First-principles data

compound & symmetry & method & D(E_F) [per eV per atom] \\
\hline
Y2Ru3Si5 & P4/mnc & r²SCAN & 0.24 \\
CaPt4In6 & P-6m2 & r²SCAN & 0.41 \\
Hf9W4Ni & P63/mmc & r²SCAN & 0.91 \\
Ca2ZnGa & Amm2 & r²SCAN & 0.60 \\
LaNi2In3 & P6/mmm & r²SCAN & 0.39 \\
SrCuVSe3 & P21/m & r²SCAN & 0.36 \\
ScTi3Cu2 & P4mm & r²SCAN & 0.77 \\
La5Y2In & Fmm2 & r²SCAN & 1.44 \\